When the (010) monoclinic molybdenum dioxide surface is calculated with r2SCAN, the γ_surf is 1.68 J m-2.
When the (20-1) Cs5SiBiAs2 surface [P2_1/m] is calculated with r2SCAN, the γ_surf is 0.12 J m-2.
We ran PBEsol on the (210) WPtP surface [Pnma] and found that its γ_surf is 1.39 J m-2.
When the (110) surface of Sc2Ge2O7 [Fd-3m] is calculated with r2SCAN+rVV10 (remark: may be polar), the γ_surf is 1.94 J m-2.